Calculated properties

r2SCAN+rVV10 run on amorphous AlF3, reaction Al* + 3 F* + Hhfac(g) → Al vacancy + AlF2(hfac)(g) + HF(g) at a top Al atom (originally bonded to 5 F), 1.39 nm² cell (remark: this method missed its lab check on which materials etch; one site of one small amorphous model) finished: energy of the overall reaction per atom removed = 3.44 eV